DFT results

rev-vdW-DF2 run on tungsten disulfide, 2D form, at the lattice parameters of WSe₂ finished: calculated energy gap = 1.03 eV